At the binary-encounter-Bethe (BEB) theory on G0W0 levels//ωB97X-D3(BJ) level, gaseous HfOF2 (name: difluorooxohafnium) (remark: not checked against measurements) shows a total ionization cross section at an incident electron energy of 12 eV of 0.124 Å², a total ionization cross section at an incident electron energy of 15 eV of 0.741 Å², a total ionization cross section at an incident electron energy of 20 eV of 2.38 Å², a total ionization cross section at an incident electron energy of 30 eV of 4.77 Å², a total ionization cross section at an incident electron energy of 50 eV of 7.11 Å² and a total ionization cross section at an incident electron energy of 70 eV of 8.03 Å².